First-principles data

(010)-oriented Rb$_{2}$CdFCl$_{3}$ surface [Immm, No. 71], 12.9 Å film | PET-MAD-S 1.6 (machine-learned potential) | surface energy: 0.2 J/m²
(11$\bar{2}$0)-oriented In$_{3}$GaPAs$_{3}$ surface [P3m1, No. 156], 10.5 Å film | r2SCAN | electron affinity: 4.0 eV
MgTa2Pd9 [P4/mmm] | r2SCAN | density of states within about 0.4 eV of the Fermi level: 0.445 states/eV per atom
VRh$_{3}$ [Pm$\bar{3}$m, No. 221] | rev-vdW-DF2 | density of states within about 0.4 eV of the Fermi level: 0.751 states/eV per atom
Nb$_{3}$Te$_{4}$ [P6$_{3}$/m, No. 176], sulfur atom occupying a tellurium lattice site (6-fold site), 1 in 16 | PBEsol | substitution energy: -1.2 eV
(110)-oriented Sc$_{2}$RuBi surface [P4/mmm, No. 123], 6.9 Å film | r2SCAN | surface energy: 1.2 J/m²
Y$_{6}$As$_{2}$Sb$_{3}$Bi [P$\bar{1}$, No. 2], neutral bismuth antisite on the antimony site (site 1 of 2), 36-atom cell | r2SCAN | density of states within about 0.4 eV of the Fermi level: 0.118 states/eV per atom
(010)-oriented Pb$_{3}$SSe$_{2}$ surface [C2/c, No. 15], 6.4 Å film | HSE06 (remark: doubtful) | work function: 4.4 eV
NiAu3 [P4/mmm], neutral Au vacancy (13-fold site), 32-atom cell | r2SCAN (remark: doubtful: the average over energy may be far from the value at the Fermi level itself, and can even change the other way) | density of states within about 0.4 eV of the Fermi level: 0.995 states/eV per atom
Mo3Re2S7Te3 [Cm], sheet, 2 layers | r2SCAN+D3(BJ) | cleavage energy: 0.5 J/m²
Cd$_{3}$HgMg$_{4}$S$_{2}$Se$_{6}$ [Cm, No. 8] | PBEsol | formation energy: -0.9 eV per atom
(110)-oriented K$_{3}$NbSe$_{2}$Te$_{2}$ surface [Fmm2, No. 42], 20.2 Å film | HSE06 | theoretical band gap: 2.1 eV
ZrSSe, 2D sheet | BLYP | theoretical band gap: 0.7 eV
TaNb2VN4 [P-6m2], (11-20) surface, 7.2 Å film | PBEsol | mean distance to the nearest neighbour: 2.068 Å | distance between the film's outermost nuclei: 5.694 Å | shortest distance between two atoms: 1.911 Å
TaMo$_{3}$Ge$_{7}$Si [Pm, No. 6], tungsten atom occupying a molybdenum lattice site (next to 9 Ge), 1 in 6 | PET-OMat-S (machine-learned potential) | substitution energy: 0.5 eV
PtSTe [C2/m], neutral S-on-Te antisite, 36-atom cell | r2SCAN+rVV10 | density of states within about 0.4 eV of the Fermi level: 0.248 states/eV per atom
α-NiS [P63/mmc], P substituting for S, under -1.5% of biaxial strain in the (0001) plane, 8.33% P | LDA | density of states within about 0.4 eV of the Fermi level: 0.647 states/eV per atom
(001)-oriented HfCoAl$_{2}$ surface [Cmcm, No. 63], 16.5 Å film | LDA (remark: doubtful: it includes the strain energy of another functional's geometry) | surface energy: 2.3 J/m²
(10$\bar{1}$0)-oriented La$_{2}$Cu$_{3}$Si surface [P6$_{3}$/mmc, No. 194], 14.3 Å film | vdW-DF-cx (remark: doubtful: it includes the strain energy of another functional's geometry) | surface energy: 1.4 J/m²
BaSr4Ca8 [C2/m] | r2SCAN-L | theoretical band gap: 0.0 eV
W2SeTe3 [Pm], sheet, 4 layers | r2SCAN+D3(BJ) | cleavage energy: 0.4 J/m²
PoSe$_{3}$ [Im$\bar{3}$m, No. 229] | PBEsol | formation energy: 0.1 eV per atom
(11$\bar{2}$0)-oriented TaNbInC surface [P$\bar{6}$m2, No. 187], 7.9 Å film | PET-OMat-S (machine-learned potential) | surface energy: 2.2 J/m²
(010)-oriented Y$_{6}$BiSe$_{5}$ surface [C2/m, No. 12], 18.4 Å film | r2SCAN+SOC | density of states within about 0.2 eV of the Fermi level: 0.440 states/eV per atom